Computed values

| compound | case | functional | remark | potential energy U, with U = 0 for the slab at rest and the projectile infinitely far away [eV] |
|---|---|---|---|---|
| fluorinated monoclinic HfO2(-111) surface with 18.3 F atoms per nm² | one impact of a neutral 25 eV Ne atom, incident along the normal, on a line that passes 1.14 Å from F 1.0 Å above the top and 1.30 Å from Hf 0.5 Å below the top, slab at 0 K, at the moment of the greatest force on the projectile | r2SCAN+rVV10 on r2SCAN geometries | not checked against measurements; one trajectory, not a mean | 5.50 |
| Cl-Si(100)(2×1) with one Si-Cl bond on each dimer atom | one impact of a neutral 50 eV Xe atom, incident along the normal, on a line that passes 1.91 Å from Si 1.2 Å below the top and 0.14 Å from Si 2.5 Å below the top, slab at 0 K, at the moment of the greatest force on the projectile | r2SCAN+rVV10 on r2SCAN geometries | not checked against measurements; one trajectory, not a mean | 15.62 |
| β-Si3N4 (0001) face with 6.0 NH2/nm² plus 6.0 NH/nm², after 4.0/nm² of the NH2 were swapped for F | one impact of a neutral 50 eV Ar atom, incident along the normal, aimed at a point 0.1 Å from the highest Si atom, on a line that passes 0.54 Å from H 0.8 Å above the top and 0.95 Å from N at the top, slab at 0 K, at the moment of the greatest force on the projectile | RPBE on r2SCAN geometries | not checked against measurements; one trajectory, not a mean | 23.49 |